Calculated properties

[transition-state theory on r2SCAN+rVV10 (no better than guessing on published processes)] bare NiSi(010), in the setting Pnma, whose b is the shortest axis versus amorphous SiO2 with 4.1 OH per nm², initial uptake of tricarbonyl(trimethylenemethane)ruthenium after the inhibitor (dimethylamino)trimethylsilane (100 Pa; a full layer wherever it stays), at 10 Pa precursor (remark: this method missed its lab check on sticking probabilities; first steps on ideal surfaces, not a film's selectivity; one patch of a glass that a learned potential made; the limits are for a further step that takes 1 s or no time; the reference surface relaxed to a lower form; the slab has a lower form; this approach missed its lab check on selectivity; uptake on NiSi(010) may be too low; uptake on SiO2 is rough): lower limit of log10 of the uptake rate on NiSi(010) over that on SiO2 (150 °C) = 33.9, lower limit of log10 of the uptake rate on NiSi(010) over that on SiO2 (250 °C) = 27.1, upper limit of log10 of the uptake rate on NiSi(010) over that on SiO2 (150 °C) = 37.5, upper limit of log10 of the uptake rate on NiSi(010) over that on SiO2 (250 °C) = 33.4